First-principles data

compound; space group; case; theory; remark; electron effective mass [m0]
ZnBa2S3; Pnma; (001) plane strained biaxially by +1.6%, remaining dimensions unchanged; PBEsol; -; 0.57
NbCsRb2O4; I-42m; -; TASK; doubtful; 2.76